Simulation summary

We ran HISS on the (001) surface of Sc6Ru5Co (space group Immm) (20.0 Å film) and found that its DOS within ~0.2 eV of EF is 0.475 states/eV per atom. When TaNi₄Ga(100) surface (space group C2/m) (4.2-Å-thick slab) is calculated with r²SCAN, the DOS within ~0.2 eV of EF is 0.579 states/eV per atom.